Computed values

Q: What does r²SCAN give for an H atom (neighbours Ga at 1.60 Å (which has 3 O), Ga at 2.05 Å (4 O); nearest O at 2.52 and 2.68 Å) at an O vacancy holding one H (charge 0; as H on metal; the missing O was bonded to 2 In and 2 Ga; nearest metals Ga at 1.9 Å, Ga at 2.1 Å, In at 2.2 Å, In at 2.6 Å and Ga at 3.4 Å) in a-In-Ga-O (cation ratio In:Ga = 2:1) (remark: a learned potential made the glass; the structure isn't a minimum in HSE06; it may ionize in a larger cell; this form is never the stable one in HSE06)?
A: The net s spin on the atom (in its PAW sphere) is 0.008 electrons.

Task: estimate the LAK on r²SCAN geometries result for an H atom (neighbours Ga at 1.69 Å (which has 3 O), Ga at 1.73 Å (3 O); nearest O at 2.63 and 2.64 Å) at an O vacancy holding one H (charge 0; as H on metal; the missing O was bonded to 1 In and 2 Ga; nearest metals Ga at 1.8 Å, Ga at 2.0 Å, In at 2.4 Å, Zn at 3.3 Å and In at 3.6 Å) in amorphous multicomponent oxide with In, Ga and Zn cations in a mole ratio of 1:3:2 (remark: a learned potential made the glass; this form is never the stable one in HSE06).
Answer: net s spin on the atom (in its PAW sphere) 0.005 electrons

Q: What does r²SCAN give for an O atom (neighbours Zn at 2.00 Å (which has 4 O), In at 2.08 Å (3 O), In at 2.10 Å (4 O); 3.73 Å from the defect) at an O vacancy holding one H (charge 0; as H on metal; the missing O was bonded to 2 In and 2 Zn; nearest metals Zn at 1.8 Å, Zn at 2.1 Å, In at 2.5 Å, In at 2.8 Å and In at 3.1 Å) in a-In-Zn-O (cation ratio In:Zn = 2:1) (remark: a learned potential made the glass; it may ionize in a larger cell; this form is never the stable one in HSE06)?
A: The net s spin on the atom (in its PAW sphere) is 0.008 electrons and the net p spin on the atom (in its PAW sphere) is 0.076 electrons.

Task: estimate the r²SCAN result for an In atom (neighbours O at 2.07, 2.16, 2.18 and 2.31 Å; nearest metal Ga at 2.85 Å; 5.14 Å from the defect) with the most spin in its sphere at an O vacancy holding one H (charge 0; as H on metal; the missing O was bonded to 1 In, 1 Ga and 2 Zn; nearest metals Zn at 2.0 Å, Zn at 2.0 Å, Ga at 2.5 Å, In at 2.6 Å and Ga at 3.3 Å) in amorphous InGaZnO4 (a-InGaZnO4) (remark: a learned potential made the glass; this form is never the stable one in HSE06).
Answer: net s spin on the atom (in its PAW sphere) 0.102 electrons, net p spin on the atom (in its PAW sphere) 0.072 electrons and net d spin on the atom (in its PAW sphere) 0.009 electrons

Task: estimate the HSE06 on r²SCAN geometries result for a Ga atom (neighbours O at 1.79, 1.83 and 1.84 Å; nearest metal Ga at 2.75 Å; 2.03 Å from the defect) at an O vacancy holding one H (charge 0; as H on metal; the missing O was bonded to 1 In and 2 Ga; nearest metals Ga at 2.0 Å, Ga at 2.3 Å, In at 2.4 Å, In at 2.7 Å and In at 3.5 Å) in amorphous In-Ga oxide (In:Ga = 1:1) (remark: a learned potential made the glass; this form is never the stable one in HSE06).
Answer: net s spin on the atom (in its PAW sphere) 0.036 electrons, net p spin on the atom (in its PAW sphere) 0.071 electrons and net d spin on the atom (in its PAW sphere) 0.019 electrons

Task: estimate the r²SCAN result for an O atom (neighbours Ga at 1.87 Å (which has 4 O), Ga at 1.91 Å (3 O), In at 2.24 Å (6 O); 5.46 Å from the defect) at an O vacancy holding one H (charge 0; as H on metal; the missing O was bonded to 1 In, 2 Ga and 1 Zn; nearest metals Ga at 1.8 Å, Ga at 2.2 Å, In at 2.4 Å, Zn at 2.9 Å and Ga at 3.6 Å) in amorphous In-Ga-Zn oxide (In:Ga:Zn = 2:3:1) (remark: a learned potential made the glass; it may ionize in a larger cell; this form is never the stable one in HSE06).
Answer: net s spin on the atom (in its PAW sphere) 0.009 electrons and net p spin on the atom (in its PAW sphere) 0.037 electrons

Q: What does LAK on r²SCAN geometries give for an H atom (neighbours Ga at 1.66 Å (which has 3 O), Ga at 1.79 Å (3 O); nearest O at 2.52 and 2.67 Å) at an O vacancy holding one H (charge 0; as H on metal; the missing O was bonded to 3 Ga; nearest metals Ga at 1.7 Å, Ga at 2.0 Å, Ga at 2.0 Å, Zn at 3.5 Å and Ga at 3.5 Å) in amorphous Ga-Zn oxide (Ga:Zn = 2:1) (remark: a learned potential made the glass; this form is never the stable one in HSE06)?
A: The net s spin on the atom (in its PAW sphere) is 0.031 electrons.

Task: estimate the r²SCAN result for an O atom (neighbours Ga at 1.78 Å (which has 3 O), Ga at 1.92 Å (5 O), Ga at 1.94 Å (5 O); 3.02 Å from the defect) at an O vacancy with one H 2.1 Å away (charge 0; as H on metal; the missing O was bonded to 3 Ga; the metals nearest to the vacant site are Ga at 1.1 Å, Ga at 1.8 Å, Ga at 3.0 Å, Ga at 3.5 Å and Ga at 3.7 Å) in amorphous Ga2O3 (a-Ga2O3) (remark: a learned potential made the glass; this form is never the stable one in HSE06).
Answer: net s spin on the atom (in its PAW sphere) 0.005 electrons and net p spin on the atom (in its PAW sphere) 0.070 electrons

Task: estimate the LAK on r²SCAN geometries result for an O atom (neighbours Ga at 1.91 Å (which has 3 O), Zn at 2.01 Å (4 O), Zn at 2.09 Å (4 O), Zn at 2.11 Å (4 O); 3.04 Å from the defect) at an O vacancy holding one H (charge 0; as H on metal; the missing O was bonded to 1 Ga and 2 Zn; nearest metals Ga at 1.6 Å, Zn at 1.9 Å, Zn at 1.9 Å, Zn at 2.9 Å and Ga at 3.2 Å) in a-Ga-Zn-O (cation ratio Ga:Zn = 1:5) (remark: a learned potential made the glass; it may ionize in a larger cell; this form is never the stable one in HSE06).
Answer: net s spin on the atom (in its PAW sphere) 0.006 electrons and net p spin on the atom (in its PAW sphere) 0.059 electrons

Task: estimate the r²SCAN result for a Ga atom (neighbours O at 1.83, 1.83, 1.86 and 1.88 Å; nearest metal Ga at 3.14 Å; 4.22 Å from the defect) at an O vacancy (charge +1; the missing O was bonded to 3 Ga; nearest metals Ga at 1.9 Å, Ga at 2.1 Å, Ga at 2.9 Å, Ga at 3.0 Å and Zn at 3.5 Å) in a-Ga-Zn-O (cation ratio Ga:Zn = 5:1) (remark: a learned potential made the glass; this form is never the stable one in HSE06).
Answer: net s spin on the atom (in its PAW sphere) 0.003 electrons, net p spin on the atom (in its PAW sphere) 0.003 electrons and net d spin on the atom (in its PAW sphere) 0.000 electrons

Q: What does LAK on r²SCAN geometries give for an O atom (neighbours Ga at 1.85 Å (which has 4 O), Zn at 1.89 Å (2 O), Zn at 1.90 Å (4 O); 3.25 Å from the defect) at an O vacancy with one H 4.0 Å away (charge 0; as H on metal; the missing O was bonded to 1 Ga and 3 Zn; the metals nearest to the vacant site are Zn at 1.6 Å, Zn at 1.7 Å, Zn at 1.8 Å, Zn at 3.5 Å and Zn at 3.5 Å) in amorphous multicomponent oxide with In, Ga and Zn cations in a mole ratio of 1:3:6 (remark: a learned potential made the glass; this form is never the stable one in HSE06)?
A: The net s spin on the atom (in its PAW sphere) is 0.006 electrons and the net p spin on the atom (in its PAW sphere) is 0.049 electrons.

Task: estimate the HSE06 on r²SCAN geometries result for an H atom (neighbours In at 1.79 Å (which has 4 O), Zn at 2.12 Å (4 O); nearest O at 2.37 and 2.58 Å) at an O vacancy with one H 2.7 Å away (charge 0; as H on metal; the missing O was bonded to 1 In, 1 Ga and 2 Zn; the metals nearest to the vacant site are Ga at 1.7 Å, In at 2.0 Å, Zn at 2.8 Å, Zn at 3.0 Å and Zn at 3.0 Å) in amorphous multicomponent oxide with In, Ga and Zn cations in a mole ratio of 3:1:2 (remark: a learned potential made the glass; it may ionize in a larger cell; this form is never the stable one in HSE06).
Answer: net s spin on the atom (in its PAW sphere) 0.025 electrons